6-layer stack of BN in Ab Bc Ca Bc Ca Bc stacking, atomic planes listed from the bottom, A/B/C for anions and a/b/c for cations / LDA (remark: not checked against measurements) / separation of the closest atomic planes of layers 1 and 2 (numbered bottom to top): 3.228 angstrom / separation of the closest atomic planes of layers 2 and 3 (numbered bottom to top): 3.232 angstrom / separation of the closest atomic planes of layers 3 and 4 (numbered bottom to top): 3.228 angstrom / separation of the closest atomic planes of layers 4 and 5 (numbered bottom to top): 3.228 angstrom / separation of the closest atomic planes of layers 5 and 6 (numbered bottom to top): 3.227 angstrom
6-layer MoS2 in the AbA–BcB–CaC–AbA–BcB–AbA stacking order (bottom to top), atomic planes listed from the bottom, A/B/C for anions and a/b/c for cations / LDA (remark: not checked against measurements) / separation of the closest atomic planes of layers 1 and 2 (numbered bottom to top): 2.889 angstrom / separation of the closest atomic planes of layers 2 and 3 (numbered bottom to top): 2.894 angstrom / separation of the closest atomic planes of layers 3 and 4 (numbered bottom to top): 2.895 angstrom / separation of the closest atomic planes of layers 4 and 5 (numbered bottom to top): 2.894 angstrom / separation of the closest atomic planes of layers 5 and 6 (numbered bottom to top): 2.889 angstrom